Calculations on W on Hf's site next to interstitial H in monoclinic HfO2 (space group P21/c) (charge 0, spin 1/2, about C1 symmetry, nucleus: Hf with 7 O at 2.06 to 2.25 Å, 3.5 Å from the atom with the most spin) with PBEsol on HSE06 geometries yield a net spin within the atom's Voronoi cell of 0.005 electrons.
Calculations on a defect pair of boron at the carbon position and vanadium at the silicon position in 4H-silicon carbide (4H polytype, charge -1, spin 1/2, on the quasi-cubic site of C and the quasi-cubic site of Si, about Cs symmetry, nucleus: Si with 4 C at 1.86 to 1.89 Å, 3.11 Å from the atom with the most spin, mean of 2 alike) with hybrid DFT (HSE06) (remark: a mean over unlike nuclei or directions; sensitive to the k-mesh) yield a net spin within the atom's Voronoi cell of 0.008 electrons, an atomic s spin population ρs (PAW sphere) of 0.004 electrons and a l = 1 component of the spin population in the atom's PAW sphere of 0.004 electrons.